DFT results

brownmillerite-type La2Co2O5; r2SCAN+U; mean phonon frequency (La) 123 cm-1; mean phonon frequency (Co) 212 cm-1; mean phonon frequency (O) 359 cm-1